Within r²SCAN+D3(BJ), Sc$_{3}$TeS$_{2}$ (P$\bar{3}$m1) (-1.5% equibiaxial strain in (0001)) is found to have a volume of 21.9 Å³/atom.